Simulation summary

monoclinic MgZnSi2N4 (space group Pc), neutral vacancy on the Mg sublattice (V_Mg), 32-atom cell; PBEsol+U; net spin magnetic moment per cell 2 Bohr magnetons; largest single-site spin moment (m_max) 0.283 Bohr magnetons
rutile-type SiO2, N atom occupying an O lattice site (N_O), 1 in 16; DFT-LDA; net spin magnetic moment per cell 1 Bohr magnetons; largest single-site spin moment (m_max) 0.505 Bohr magnetons
γ-Mg2SiO4, neutral vacancy on the Si sublattice (V_Si), 56-atom cell; DFT (PBE); net spin magnetic moment per cell 4 Bohr magnetons; largest single-site spin moment (m_max) 0.619 Bohr magnetons
In6TeSe3S2, Bi atom occupying a S lattice site (Bi_S) in a sheet, 1 in 6; r2SCAN+D3(BJ) (remark: doubtful); net spin magnetic moment per cell 1 Bohr magnetons
monoclinic NbVO5 (space group Cc), N atom occupying an O lattice site (N_O) (site 3 of 5), 5% N; PBE+U; net spin magnetic moment per cell 1 Bohr magnetons; largest single-site spin moment (m_max) 0.664 Bohr magnetons
orthorhombic GeSnO4 (space group Cmmm), vanadium atom occupying a Ge lattice site, 1 in 4; r2SCAN meta-GGA; net spin magnetic moment per cell 1 Bohr magnetons
hexagonal WMoS4 (space group P-6m2), Sb atom occupying a Mo lattice site (Sb_Mo), under +2% of biaxial strain in the (0001) plane, 1 in 4; DFT-LDA (remark: doubtful); net spin magnetic moment per cell 0.400 Bohr magnetons; largest single-site spin moment (m_max) 0.075 Bohr magnetons
MnS (space group R-3m), Fe substituting for Mn, 1 in 14; optB88-vdW; net spin magnetic moment per cell 1 Bohr magnetons; largest single-site spin moment (m_max) 4.264 Bohr magnetons
GeSi2N4 (space group P21/m), neutral Ge vacancy, 28-atom cell; DFT-LDA (remark: doubtful: the moment doesn't fit the electron count, so bands are partly filled on this k-mesh); net spin magnetic moment per cell 1.851 Bohr magnetons; largest single-site spin moment (m_max) 0.581 Bohr magnetons
rhombohedral CuCrS2 (space group R3m), Ni atom occupying a Cr lattice site (Ni_Cr), 1 in 7; DFT (PBEsol) (remark: doubtful); net spin magnetic moment per cell 15.01 Bohr magnetons; largest single-site spin moment (m_max) 2.693 Bohr magnetons
1T-HfSe2 (space group P-3m1), Sb atom occupying a Se lattice site (Sb_Se), 1 in 18; DFT (PBE) (remark: doubtful); net spin magnetic moment per cell 0.000 Bohr magnetons; largest single-site spin moment (m_max) 0.000 Bohr magnetons
cubic MnPd2Li (space group Fm-3m), Sn atom occupying a Li lattice site (Sn_Li), 1 in 8; DFT (PBEsol) (remark: doubtful); net spin magnetic moment per cell 35.29 Bohr magnetons